{"formula": "rutile-type TiO2–ZrO2 superlattice with (100) interfaces", "case": "2 and 2 cation planes in turn, stress-free, space group Pc, the ideal rutile cell's axes, single domain at 0 K and fixed strain", "xc": "PBEsol", "remark": "the same calculation in r2SCAN+rVV10 missed its lab check; the cell is polar, so this may be a frozen ferroelectric's response; undoped rutile TiO2 comes out much too soft", "dielectric constant κ normal to the layers, averaged over the field range ±1 MV/cm": 44.8, "dielectric polarisation induced along the layer normal by a 1 MV cm⁻¹ field [μC/cm²]": 3.88, "out-of-plane ESD at 1 MV/cm [J/cm³]": 1.93}
{"formula": "16-formula-unit anatase TiO2 cell containing 2 Bi_Ti and 1 oxygen vacancy (V_O)", "case": "most stable of the configurations tested, unstressed P-1 structure, axes as in ideal anatase with a ≤ b, single-domain constant-strain values at 0 K", "xc": "PBEsol", "remark": "the same calculation in r2SCAN+rVV10 missed its lab check; the anatase cell is partly reconstructed", "relative permittivity ε_r in the b direction from the D–E chord between ±1 MV/cm": 48.2, "P_ind along b at 1 MV/cm [μC/cm²]": 4.18, "stored energy density U under an electric field of 1 MV/cm along b [J/cm³]": 2.10}
{"formula": "SrTiO3 with the perovskite structure", "case": "(110) film at -2% biaxial strain, space group Imma, pseudocubic axes a ≤ b, single domain at 0 K and fixed strain", "xc": "LDA", "remark": "the same calculation in r2SCAN+rVV10 missed its lab check; functionals disagree on whether it's polar; omits the quantum motion that keeps real SrTiO3 non-polar", "large-signal out-of-plane permittivity over ±1 MV/cm": 200, "induced polarization along the film normal at E = 1 MV/cm [μC/cm²]": 17.64, "energy stored per unit volume at a through-thickness field of 1 MV/cm [J/cm³]": 6.57}
{"formula": "rutile TiO2 with 1 Ba for Ti and 2 interstitial H in 16 formula units", "case": "lowest arrangement found, stress-free, space group P1, the ideal rutile cell's axes a ≤ b, single domain at 0 K and fixed strain", "xc": "LDA", "remark": "the same calculation in r2SCAN+rVV10 missed its lab check; the rutile cell is partly reconstructed; the rutile cell can't hold a distortion that may lower it; the cell is polar, so this may be a frozen ferroelectric's response; undoped rutile TiO2 comes out much too soft", "large-signal permittivity along c over ±1 MV/cm": 120, "ΔP_c at 1 MV/cm (E ∥ c, stiffer sense) [μC/cm²]": 10.39, "electrostatic energy density stored under a c-axis field of 1 MV/cm in the stiffer sense [J/cm³]": 5.15, "electric polarisation induced by a 1 MV/cm field in the more polarisable sense of the c axis [μC/cm²]": 10.64, "energy stored per unit volume at 1 MV/cm with the field along c in the more easily polarised sense [J/cm³]": 5.31}
{"formula": "Sc/Cl co-substituted anatase TiO2 with 2 Sc on the Ti sublattice and 2 Cl on the O sublattice per 8 f.u.", "case": "space group P1, lowest-energy configuration sampled, fully relaxed at zero pressure, a ≤ b in the parent anatase frame, single domain, strain held fixed, 0 K", "xc": "r²SCAN+rVV10 with PBEsol's Born charges and ε∞", "remark": "this method missed its lab check", "relative permittivity ε_r in the b direction from the D–E chord between ±1 MV/cm": 36.8, "induced polarisation along the b axis at 1 MV/cm, in the stiffer sense [μC/cm²]": 3.16, "b-axis energy storage density (ESD) at 1 MV/cm in the stiffer sense [J/cm³]": 1.57, "P(1 MV/cm) − P(0) along the softer sense of b [μC/cm²]": 3.18, "energy storage density at 1 MV/cm along b, in the softer direction [J/cm³]": 1.58}
{"formula": "Ruddlesden-Popper phase Sr2TiO4", "case": "(001) film clamped to the lattice of LaNiO3, space group I4/mmm, the ideal Ruddlesden-Popper cell's axes a ≤ b, single domain at 0 K and fixed strain", "xc": "r²SCAN+rVV10 with PBEsol's Born charges and ε∞", "remark": "this method missed its lab check", "large-signal out-of-plane permittivity over ±1 MV/cm": 21.6, "induced polarization along the film normal at E = 1 MV/cm [μC/cm²]": 1.82, "energy stored per unit volume at a through-thickness field of 1 MV/cm [J/cm³]": 0.92}
{"formula": "rutile polymorph of TiO2", "case": "(111) film clamped to the lattice of RuO2, space group C2/m, the ideal rutile cell's axes a ≤ b, single domain at 0 K and fixed strain", "xc": "r²SCAN+rVV10 with PBEsol's Born charges and ε∞", "remark": "this method missed its lab check; undoped rutile TiO2 comes out much too soft", "large-signal out-of-plane permittivity over ±1 MV/cm": 342, "induced polarization along the film normal at E = 1 MV/cm [μC/cm²]": 30.22, "energy stored per unit volume at a through-thickness field of 1 MV/cm [J/cm³]": 16.84}
{"formula": "perovskite SrTiO3 with 1 Y for Ti and 1 F for O in 8 formula units", "case": "lowest arrangement found, stress-free, space group P1, pseudocubic axes a ≤ b ≤ c, single domain at 0 K and fixed strain", "xc": "LDA", "remark": "the same calculation in r2SCAN+rVV10 missed its lab check; the field probably drives it into or near another form; the cell is polar, so this may be a frozen ferroelectric's response; omits the quantum motion that keeps real SrTiO3 non-polar", "large-signal ε_r (E ∥ a, ±1 MV/cm)": 170, "field-induced polarization along a at 1 MV/cm (stiffer sense) [μC/cm²]": 5.42, "energy storage density (ESD) at 1 MV/cm in the stiffer of the ±a directions [J/cm³]": 2.53, "electric-field-induced polarisation at 1 MV/cm along the softer of the ±a directions [μC/cm²]": 24.52, "capacitive energy density at an a-axis electric field of 1 MV/cm with the softer polarity [J/cm³]": 13.17}
{"formula": "rutile TiO2 with 2 Ti replaced by Y and 1 by Mo in a supercell of 8 formula units", "case": "lowest-energy configuration found, relaxed at zero stress, space group Imm2, ideal rutile axes a ≤ b, single domain, clamped, 0 K", "xc": "LDA", "remark": "the same calculation in r2SCAN+rVV10 missed its lab check; the cell is polar, so this may be a frozen ferroelectric's response; undoped rutile TiO2 comes out much too soft", "relative permittivity ε_r in the b direction from the D–E chord between ±1 MV/cm": 38.1, "induced polarisation along the b axis at 1 MV/cm, in the stiffer sense [μC/cm²]": 3.26, "b-axis energy storage density (ESD) at 1 MV/cm in the stiffer sense [J/cm³]": 1.61, "P(1 MV/cm) − P(0) along the softer sense of b [μC/cm²]": 3.31, "energy storage density at 1 MV/cm along b, in the softer direction [J/cm³]": 1.65}
{"formula": "anatase TiO2 with 1 Ti replaced by Sn in a supercell of 8 formula units", "case": "stress-free, space group P-42m, the ideal anatase cell's axes a ≤ b, single domain at 0 K and fixed strain", "xc": "LDA", "remark": "the same calculation in r2SCAN+rVV10 missed its lab check", "relative permittivity ε_r in the b direction from the D–E chord between ±1 MV/cm": 48.9, "P_ind along b at 1 MV/cm [μC/cm²]": 4.24, "stored energy density U under an electric field of 1 MV/cm along b [J/cm³]": 2.10}
{"formula": "anatase-structured TiO2", "case": "(100) film at -3% biaxial strain, space group Imma, the ideal anatase cell's axes, single domain at 0 K and fixed strain", "xc": "PBEsol", "remark": "the same calculation in r2SCAN+rVV10 missed its lab check; its symmetry isn't settled", "large-signal out-of-plane permittivity over ±1 MV/cm": 113, "induced polarization along the film normal at E = 1 MV/cm [μC/cm²]": 9.89, "energy stored per unit volume at a through-thickness field of 1 MV/cm [J/cm³]": 4.74}
{"formula": "anatase TiO2 with 1 Si for Ti in 8 formula units", "case": "(101) film at -2% biaxial strain, space group Cm, the ideal anatase cell's axes, single domain at 0 K and fixed strain", "xc": "r²SCAN+rVV10 with PBEsol's Born charges and ε∞", "remark": "this method missed its lab check", "large-signal out-of-plane permittivity over ±1 MV/cm": 44.1, "field-induced polarization perpendicular to the film at 1 MV/cm, for the stiffer field polarity [μC/cm²]": 3.81, "energy-storage density W at 1 MV/cm normal to the film in the stiffer sense [J/cm³]": 1.90}
{"formula": "rutile cell of 8 TiO2 formula units with 1 Ti replaced with Dy and 1 H inserted interstitially", "case": "stress-free P1 phase, most stable arrangement tested, ideal rutile frame with a ≤ b, single-domain state at fixed strain and 0 K", "xc": "PBEsol", "remark": "the same calculation in r2SCAN+rVV10 missed its lab check; the cell is polar, so this may be a frozen ferroelectric's response; undoped rutile TiO2 comes out much too soft", "large-signal permittivity along c over ±1 MV/cm": 76.2, "ΔP_c at 1 MV/cm (E ∥ c, stiffer sense) [μC/cm²]": 6.45, "electrostatic energy density stored under a c-axis field of 1 MV/cm in the stiffer sense [J/cm³]": 3.18, "electric polarisation induced by a 1 MV/cm field in the more polarisable sense of the c axis [μC/cm²]": 6.86, "energy stored per unit volume at 1 MV/cm with the field along c in the more easily polarised sense [J/cm³]": 3.46}
{"formula": "rutile polymorph of TiO2", "case": "film orientation: (111), strain: 25% of full match to MoO2, space group: C2/c, axes: ideal rutile cell with a ≤ b, single domain, temperature: 0 K, fixed strain", "xc": "PBEsol", "remark": "the same calculation in r2SCAN+rVV10 missed its lab check; undoped rutile TiO2 comes out much too soft", "large-signal out-of-plane permittivity over ±1 MV/cm": 291, "induced polarization along the film normal at E = 1 MV/cm [μC/cm²]": 25.65, "energy stored per unit volume at a through-thickness field of 1 MV/cm [J/cm³]": 11.60}
{"formula": "rutile TiO2 with 1 Ti replaced by Al and 1 by V in a supercell of 8 formula units", "case": "stress-free P1 phase, most stable arrangement tested, ideal rutile frame with a ≤ b, single-domain state at fixed strain and 0 K", "xc": "r²SCAN+rVV10 with PBEsol's Born charges and ε∞", "remark": "this method missed its lab check; the cell is polar, so this may be a frozen ferroelectric's response; undoped rutile TiO2 comes out much too soft", "large-signal permittivity along c over ±1 MV/cm": 63.0, "ΔP_c at 1 MV/cm (E ∥ c, stiffer sense) [μC/cm²]": 5.46, "electrostatic energy density stored under a c-axis field of 1 MV/cm in the stiffer sense [J/cm³]": 2.73, "electric polarisation induced by a 1 MV/cm field in the more polarisable sense of the c axis [μC/cm²]": 5.52, "energy stored per unit volume at 1 MV/cm with the field along c in the more easily polarised sense [J/cm³]": 2.76}
{"formula": "anatase TiO2 with 1 Y for Ti and 1 interstitial Li in 8 formula units", "case": "lowest arrangement found, stress-free, space group P1, the ideal anatase cell's axes a ≤ b, single domain at 0 K and fixed strain", "xc": "r²SCAN+rVV10 with PBEsol's Born charges and ε∞", "remark": "this method missed its lab check; functionals give different space groups; seems to include a switch that may be irreversible; the cell is polar, so this may be a frozen ferroelectric's response", "relative permittivity ε_r in the b direction from the D–E chord between ±1 MV/cm": 107, "induced polarisation along the b axis at 1 MV/cm, in the stiffer sense [μC/cm²]": 6.10, "b-axis energy storage density (ESD) at 1 MV/cm in the stiffer sense [J/cm³]": 2.99, "P(1 MV/cm) − P(0) along the softer sense of b [μC/cm²]": 12.64, "energy storage density at 1 MV/cm along b, in the softer direction [J/cm³]": 3.17}
{"formula": "(111)-oriented SrTiO3/BaTiO3 perovskite superlattice", "case": "(m, n) = (1, 3) cation planes, relaxed to stress σ = 0, SG R3m, pc axes a ≤ b ≤ c, single domain, T = 0 K, const. strain", "xc": "LDA", "remark": "the same calculation in r2SCAN+rVV10 missed its lab check; seems to include a switch that may be irreversible; the cell is polar, so this may be a frozen ferroelectric's response; omits the quantum motion that keeps real SrTiO3 non-polar", "dielectric constant κ normal to the layers, averaged over the field range ±1 MV/cm": 347, "polarization induced by 1 MV/cm (normal to the layers, in the stiffer sense) [μC/cm²]": 5.99, "energy density stored at 1 MV/cm (normal to the layers, in the stiffer sense) [J/cm³]": 2.82, "polarization induced by 1 MV/cm (normal to the layers, in the softer sense) [μC/cm²]": 55.25, "energy density stored at 1 MV/cm (normal to the layers, in the softer sense) [J/cm³]": 2.88}
{"formula": "a (111) superlattice of perovskite SrTiO3 and BaTiO3", "case": "1 and 1 cation planes in turn, stress-free, space group R3m, pseudocubic axes a ≤ b ≤ c, single domain at 0 K and fixed strain", "xc": "PBEsol", "remark": "the same calculation in r2SCAN+rVV10 missed its lab check; the cell is polar, so this may be a frozen ferroelectric's response; omits the quantum motion that keeps real SrTiO3 non-polar", "dielectric constant κ normal to the layers, averaged over the field range ±1 MV/cm": 68.4, "polarization induced by 1 MV/cm (normal to the layers, in the stiffer sense) [μC/cm²]": 4.69, "energy density stored at 1 MV/cm (normal to the layers, in the stiffer sense) [J/cm³]": 2.20, "polarization induced by 1 MV/cm (normal to the layers, in the softer sense) [μC/cm²]": 7.25, "energy density stored at 1 MV/cm (normal to the layers, in the softer sense) [J/cm³]": 4.00}
{"formula": "Ca-substituted perovskite BaTiO3 (3 Ca on Ba sites per 8 formula units)", "case": "one quasi-random cell, stress-free, space group Pmm2, pseudocubic axes a ≤ b ≤ c, single domain at 0 K and fixed strain", "xc": "PBEsol", "remark": "the same calculation in r2SCAN+rVV10 missed its lab check; the perovskite cell's tilts and polarity may come from its cation order; the cell is polar, so this may be a frozen ferroelectric's response", "large-signal ε_r (E ∥ a, ±1 MV/cm)": 131, "P_a(1 MV/cm) − P_a(0) [μC/cm²]": 11.53, "dielectric energy density under a field of 1 MV/cm applied along a [J/cm³]": 5.13}
{"formula": "Cd-substituted perovskite SrTiO3 (1 Cd on Sr sites per 8 formula units)", "case": "fully relaxed, space group P-4m2, pseudocubic a ≤ b ≤ c, single-domain response at constant strain, 0 K", "xc": "LDA", "remark": "the same calculation in r2SCAN+rVV10 missed its lab check; functionals disagree on whether it's polar; omits the quantum motion that keeps real SrTiO3 non-polar", "large-signal permittivity along c over ±1 MV/cm": 174, "induced polarization along c at 1 MV/cm [μC/cm²]": 15.36, "W_st (1 MV/cm, E ∥ c) [J/cm³]": 5.88}
{"formula": "rutile TiO2 with 1 Ti replaced by Mg and 2 by Sb in a supercell of 8 formula units", "case": "lowest-energy configuration found, relaxed at zero stress, space group Imm2, ideal rutile axes a ≤ b, single domain, clamped, 0 K", "xc": "LDA", "remark": "the same calculation in r2SCAN+rVV10 missed its lab check; the cell is polar, so this may be a frozen ferroelectric's response; undoped rutile TiO2 comes out much too soft", "relative permittivity ε_r in the b direction from the D–E chord between ±1 MV/cm": 83.0, "P_ind along b at 1 MV/cm [μC/cm²]": 7.26, "stored energy density U under an electric field of 1 MV/cm along b [J/cm³]": 3.31}
{"formula": "rutile TiO2 with 1 Sn for Ti in 8 formula units", "case": "(110) film clamped to the lattice of IrO2, space group P1, the ideal rutile cell's axes a ≤ b, single domain at 0 K and fixed strain", "xc": "PBEsol", "remark": "the same calculation in r2SCAN+rVV10 missed its lab check; seems to include a switch that may be irreversible; the cell is polar, so this may be a frozen ferroelectric's response; undoped rutile TiO2 comes out much too soft", "large-signal out-of-plane permittivity over ±1 MV/cm": 241, "field-induced polarization perpendicular to the film at 1 MV/cm, for the stiffer field polarity [μC/cm²]": 8.56, "energy-storage density W at 1 MV/cm normal to the film in the stiffer sense [J/cm³]": 4.41}
{"formula": "anatase TiO2 co-doped with 2 Sc substituting for Ti and 2 interstitial Li per 8 formula units", "case": "most stable of the configurations tested, unstressed C2/m structure, axes as in ideal anatase with a ≤ b, single-domain constant-strain values at 0 K", "xc": "LDA", "remark": "the same calculation in r2SCAN+rVV10 missed its lab check; functionals give different space groups", "relative permittivity ε_r in the b direction from the D–E chord between ±1 MV/cm": 92.3, "P_ind along b at 1 MV/cm [μC/cm²]": 8.08, "stored energy density U under an electric field of 1 MV/cm along b [J/cm³]": 3.55}
{"formula": "perovskite SrHfO3 with 1 Hf replaced by Ga and 1 O by F in a supercell of 8 formula units", "case": "0 K clamped monodomain response, lowest-energy atomic arrangement found, zero-stress geometry in P1, axes a_pc ≤ b_pc ≤ c_pc", "xc": "r²SCAN+rVV10 with PBEsol's Born charges and ε∞", "remark": "not checked against measurements", "large-signal permittivity along c over ±1 MV/cm": 27.6, "ΔP_c at 1 MV/cm (E ∥ c, stiffer sense) [μC/cm²]": 2.35, "electrostatic energy density stored under a c-axis field of 1 MV/cm in the stiffer sense [J/cm³]": 1.17, "electric polarisation induced by a 1 MV/cm field in the more polarisable sense of the c axis [μC/cm²]": 2.36, "energy stored per unit volume at 1 MV/cm with the field along c in the more easily polarised sense [J/cm³]": 1.18}
{"formula": "Be-doped rock-salt MgO (4 Be replacing Mg in 16 formula units)", "case": "one quasi-random cell, (111) film clamped to the lattice of VN, space group P1, pseudocubic axes a ≤ b ≤ c, single domain at 0 K and fixed strain", "xc": "LDA", "remark": "not checked against measurements; for one orientation of the dopants; r2SCAN+rVV10 misses the rise in permittivity seen in real (Be,Mg)O films", "large-signal out-of-plane permittivity over ±1 MV/cm": 10.4, "field-induced polarization perpendicular to the film at 1 MV/cm, for the stiffer field polarity [μC/cm²]": 0.83, "energy-storage density W at 1 MV/cm normal to the film in the stiffer sense [J/cm³]": 0.41}
{"formula": "rutile TiO2 with 1 Ti replaced by Sc and 1 by Ta in a supercell of 8 formula units", "case": "stress-free P1 phase, most stable arrangement tested, ideal rutile frame with a ≤ b, single-domain state at fixed strain and 0 K", "xc": "PBEsol", "remark": "the same calculation in r2SCAN+rVV10 missed its lab check; functionals give different space groups; seems to include a switch that may be irreversible; the cell is polar, so this may be a frozen ferroelectric's response; undoped rutile TiO2 comes out much too soft", "relative permittivity ε_r in the b direction from the D–E chord between ±1 MV/cm": 189, "induced polarisation along the b axis at 1 MV/cm, in the stiffer sense [μC/cm²]": 13.65, "b-axis energy storage density (ESD) at 1 MV/cm in the stiffer sense [J/cm³]": 6.40, "P(1 MV/cm) − P(0) along the softer sense of b [μC/cm²]": 19.58, "energy storage density at 1 MV/cm along b, in the softer direction [J/cm³]": 5.90}
{"formula": "rutile TiO2", "case": "(001) film strained 50% of the way to the lattice of SnO2, space group I-4, the ideal rutile cell's axes a ≤ b, single domain at 0 K and fixed strain", "xc": "LDA", "remark": "the same calculation in r2SCAN+rVV10 missed its lab check; its symmetry isn't settled; undoped rutile TiO2 comes out much too soft", "large-signal out-of-plane permittivity over ±1 MV/cm": 389, "induced polarization along the film normal at E = 1 MV/cm [μC/cm²]": 34.33, "energy stored per unit volume at a through-thickness field of 1 MV/cm [J/cm³]": 14.16}
{"formula": "rutile TiO2 with 1 Sr for Ti and 1 O vacancy in 16 formula units", "case": "lowest arrangement found, stress-free, space group Cm, the ideal rutile cell's axes a ≤ b, single domain at 0 K and fixed strain", "xc": "PBEsol", "remark": "the same calculation in r2SCAN+rVV10 missed its lab check; the rutile cell is partly reconstructed; the rutile cell can't hold a distortion that may lower it; the field probably drives it into or near another form; the cell is polar, so this may be a frozen ferroelectric's response; undoped rutile TiO2 comes out much too soft", "large-signal permittivity along c over ±1 MV/cm": 230, "ΔP_c at 1 MV/cm (E ∥ c, stiffer sense) [μC/cm²]": 12.96, "electrostatic energy density stored under a c-axis field of 1 MV/cm in the stiffer sense [J/cm³]": 6.01, "electric polarisation induced by a 1 MV/cm field in the more polarisable sense of the c axis [μC/cm²]": 27.68, "energy stored per unit volume at 1 MV/cm with the field along c in the more easily polarised sense [J/cm³]": 14.06}
{"formula": "rutile TiO2 with 1 Mg for Ti and 2 F for O in 16 formula units", "case": "lowest arrangement found, stress-free, space group C2/m, the ideal rutile cell's axes a ≤ b, single domain at 0 K and fixed strain", "xc": "r²SCAN+rVV10 with PBEsol's Born charges and ε∞", "remark": "this method missed its lab check; functionals disagree on whether it's polar; the soft mode is very sensitive to the pseudopotentials; undoped rutile TiO2 comes out much too soft", "relative permittivity ε_r in the b direction from the D–E chord between ±1 MV/cm": 149, "P_ind along b at 1 MV/cm [μC/cm²]": 13.13, "stored energy density U under an electric field of 1 MV/cm along b [J/cm³]": 5.66}
{"formula": "rutile TiO2 supercell (8 formula units) with 2 Ce substituting for Ti", "case": "one quasi-random cell, stress-free, space group P1, the ideal rutile cell's axes a ≤ b, single domain at 0 K and fixed strain", "xc": "r²SCAN+rVV10 with PBEsol's Born charges and ε∞", "remark": "this method missed its lab check; the rutile cell is partly reconstructed; the cell is polar, so this may be a frozen ferroelectric's response; undoped rutile TiO2 comes out much too soft", "large-signal ε_r (E ∥ a, ±1 MV/cm)": 72.1, "field-induced polarization along a at 1 MV/cm (stiffer sense) [μC/cm²]": 6.08, "energy storage density (ESD) at 1 MV/cm in the stiffer of the ±a directions [J/cm³]": 3.00, "electric-field-induced polarisation at 1 MV/cm along the softer of the ±a directions [μC/cm²]": 6.52, "capacitive energy density at an a-axis electric field of 1 MV/cm with the softer polarity [J/cm³]": 3.29}
{"formula": "a (001) superlattice of anatase TiO2 and HfO2", "case": "3 and 1 cation planes in turn, stress-free, space group C2, the ideal anatase cell's axes a ≤ b, single domain at 0 K and fixed strain", "xc": "PBEsol", "remark": "the same calculation in r2SCAN+rVV10 missed its lab check; functionals disagree on whether it's polar; the cell is polar, so this may be a frozen ferroelectric's response", "dielectric constant κ normal to the layers, averaged over the field range ±1 MV/cm": 23.7, "dielectric polarisation induced along the layer normal by a 1 MV cm⁻¹ field [μC/cm²]": 2.01, "out-of-plane ESD at 1 MV/cm [J/cm³]": 1.01}
{"formula": "anatase TiO2 with 1 Te for Ti in 16 formula units", "case": "stress-free, space group C2, the ideal anatase cell's axes a ≤ b, single domain at 0 K and fixed strain", "xc": "r²SCAN+rVV10 with PBEsol's Born charges and ε∞", "remark": "this method missed its lab check; functionals give different space groups; the gap is narrow, which makes responses unsure", "relative permittivity ε_r in the b direction from the D–E chord between ±1 MV/cm": 76.7, "induced polarisation along the b axis at 1 MV/cm, in the stiffer sense [μC/cm²]": 6.68, "b-axis energy storage density (ESD) at 1 MV/cm in the stiffer sense [J/cm³]": 3.31, "P(1 MV/cm) − P(0) along the softer sense of b [μC/cm²]": 6.73, "energy storage density at 1 MV/cm along b, in the softer direction [J/cm³]": 3.37}